Simulation summary

## wz-GaN:Mg,Ti with 25% Mg and 25% Ti as percentages of all cation sites, zero stress, one Ga24Mg12Ti12N48 SQS supercell, coherent switching path through the planar layered-hexagonal structure
r²SCAN+rVV10 results
cell volume per cation at the saddle point: 22.42 Å³
axial ratio c/a at the transition state: 1.294
calculated E_gap (at the transition state): 1.25 eV